Computed values

We ran PBEsol+DMFT on the V$_\text{C}$ (q = 0) defect in orthorhombic As1 C1 Cr3 in #63 (30-site supercell) (remark: not the ground state) and found that its largest persistent d-electron local moment in the paramagnet is 0.865 Bohr magnetons and its largest instantaneous d-shell moment m$_{inst}$ is 2.177 Bohr magnetons.
When the Pt$_\text{Co}$ defect in tetragonal Co1 Si2 Ta1 Zr1 in #119 (1 in every 5 substituted) is calculated with PBEsol+DMFT, the largest persistent d-electron local moment in the paramagnet is 0.567 Bohr magnetons and the largest instantaneous d-shell moment m$_{inst}$ is 1.514 Bohr magnetons.
When the (0001) surface of Fe3Ir in R-3m (4.3 Å film) is calculated with PBEsol+DMFT, the largest persistent d-electron local moment in the paramagnet is 2.721 Bohr magnetons and the largest instantaneous d-shell moment m$_{inst}$ is 2.891 Bohr magnetons.
We ran PBEsol+DMFT on tetragonal Mn1 O4 Ti1 in #119 and found that its largest persistent d-electron local moment in the paramagnet is 2.929 Bohr magnetons and its largest instantaneous d-shell moment m$_{inst}$ is 3.137 Bohr magnetons.
We ran PBEsol+DMFT on Zn substituting for In in Fe7InN2 in Fm-3m (1 in 4) and found that its largest persistent d-electron local moment in the paramagnet is 2.787 Bohr magnetons and its largest instantaneous d-shell moment m$_{inst}$ is 2.931 Bohr magnetons.
We ran PBEsol+DMFT on the (110) surface plane of cubic Cl6 Cs2 Mn1 Tl1 in #225 (11.2 Å thin film) and found that its largest persistent d-electron local moment in the paramagnet is 4.781 Bohr magnetons and its largest instantaneous d-shell moment m$_{inst}$ is 4.803 Bohr magnetons.
We ran PBEsol+DMFT on the Al$_\text{Si}$ defect in tetragonal Co9 Si2 Y1 in #141 (1 in every 4 substituted) and found that its largest persistent d-electron local moment in the paramagnet is 0.607 Bohr magnetons and its largest instantaneous d-shell moment m$_{inst}$ is 1.513 Bohr magnetons.
We ran PBEsol+DMFT on SrPd2P4 in I4/mmm and found that its largest persistent d-electron local moment in the paramagnet is 0.019 Bohr magnetons, its largest instantaneous d-shell moment m$_{inst}$ is 0.717 Bohr magnetons and its m*/m$_{band}$ is 1.017.
We ran PBEsol+DMFT on ε-Co$_{3}$N and found that its largest persistent d-electron local moment in the paramagnet is 0.569 Bohr magnetons and its largest instantaneous d-shell moment m$_{inst}$ is 1.575 Bohr magnetons.
We ran PBEsol+DMFT on Pb substituting for Sn in VSnO2 in R-3m (14.3% Pb) and found that its largest persistent d-electron local moment in the paramagnet is 1.957 Bohr magnetons and its largest instantaneous d-shell moment m$_{inst}$ is 2.164 Bohr magnetons.
We ran PBEsol+DMFT on ScZrCo2 in Fm-3m and found that its largest persistent d-electron local moment in the paramagnet is 0.349 Bohr magnetons, its largest instantaneous d-shell moment m$_{inst}$ is 1.449 Bohr magnetons and its m*/m$_{band}$ is 1.587.
When the (110) surface plane of tetragonal Cr2 Hf3 N5 in #139 (8.8 Å thin film) is calculated with PBEsol+DMFT, the largest persistent d-electron local moment in the paramagnet is 4.102 Bohr magnetons and the largest instantaneous d-shell moment m$_{inst}$ is 4.210 Bohr magnetons.
When F substituting for O (site 1 of 6) in TaNbO5 in C2 (1 in 30) is calculated with PBEsol+DMFT, the largest persistent d-electron local moment in the paramagnet is 0.819 Bohr magnetons and the largest instantaneous d-shell moment m$_{inst}$ is 1.506 Bohr magnetons.
When Ru7Rh5 in P3m1 is calculated with PBEsol+DMFT, the largest persistent d-electron local moment in the paramagnet is 0.137 Bohr magnetons and the largest instantaneous d-shell moment m$_{inst}$ is 1.613 Bohr magnetons.
We ran PBEsol+DMFT on hexagonal Co2 Sr1 Zn3 in #191 and found that its largest persistent d-electron local moment in the paramagnet is 0.611 Bohr magnetons and its largest instantaneous d-shell moment m$_{inst}$ is 1.429 Bohr magnetons.
We ran PBEsol+DMFT on the Cl$_\text{Br}$ defect (5-fold site) in orthorhombic Br4 Fe1 Na2 in #65 (25% Cl-doped) and found that its largest persistent d-electron local moment in the paramagnet is 3.891 Bohr magnetons and its largest instantaneous d-shell moment m$_{inst}$ is 3.905 Bohr magnetons.
We ran PBEsol+DMFT on the (100) surface plane of tetragonal Ca1 Ge2 Ir1 Mn1 in #119 (6.0 Å thin film) and found that its largest persistent d-electron local moment in the paramagnet is 3.511 Bohr magnetons and its largest instantaneous d-shell moment m$_{inst}$ is 3.650 Bohr magnetons.
When the (010) surface plane of monoclinic Cr1 Nb1 Te5 in #11 (7.6 Å thin film) is calculated with PBEsol+DMFT, the largest persistent d-electron local moment in the paramagnet is 3.304 Bohr magnetons and the largest instantaneous d-shell moment m$_{inst}$ is 3.538 Bohr magnetons.
When the Cr$_\text{Au}$ defect in cubic Au1 In2 in #225 (1 in every 8 substituted) is calculated with PBEsol+DMFT, the largest persistent d-electron local moment in the paramagnet is 4.089 Bohr magnetons and the largest instantaneous d-shell moment m$_{inst}$ is 4.209 Bohr magnetons.
When a neutral Mn-on-Al antisite (11-fold site) in MnPt2Al4 in R-3m (28-atom cell) is calculated with PBEsol+DMFT, the largest persistent d-electron local moment in the paramagnet is 3.843 Bohr magnetons and the largest instantaneous d-shell moment m$_{inst}$ is 3.946 Bohr magnetons.
When tetragonal Al8 La1 Mn4 in #139 is calculated with PBEsol+DMFT (remark: not the ground state), the largest persistent d-electron local moment in the paramagnet is 1.926 Bohr magnetons and the largest instantaneous d-shell moment m$_{inst}$ is 2.619 Bohr magnetons.
When the Pt$_\text{Al}$ (q = 0) defect (11-fold site) in trigonal Al3 Co2 Cu4 Pt1 in #156 (30-site supercell) is calculated with PBEsol+DMFT, the largest persistent d-electron local moment in the paramagnet is 1.034 Bohr magnetons and the largest instantaneous d-shell moment m$_{inst}$ is 1.635 Bohr magnetons.
We ran PBEsol+DMFT on orthorhombic Ag1 Ba4 Cu1 O8 in #65 and found that its largest persistent d-electron local moment in the paramagnet is 0.050 Bohr magnetons, its largest instantaneous d-shell moment m$_{inst}$ is 0.863 Bohr magnetons and its m*/m$_{band}$ is 1.061.
When monoclinic Fe1 Ni4 Pt1 in #10 is calculated with PBEsol+DMFT, the largest persistent d-electron local moment in the paramagnet is 2.627 Bohr magnetons and the largest instantaneous d-shell moment m$_{inst}$ is 2.829 Bohr magnetons.